First-principles data

HfTa2B6 (P6/mmm) | DFT-r2SCAN | net magnetic moment μ: 0.0 μ_B/atom
In1 Se6 Si2 Tl1 (P1) | r²SCAN+rVV10 | atomic volume: 27 Å³/atom
NaB2CO5 (P1) | DFT-r2SCAN | computed bandgap: 4.1 eV
MnPdF4 (Cmmm) | r²SCAN+U | net magnetic moment μ: 0.5 μ_B/atom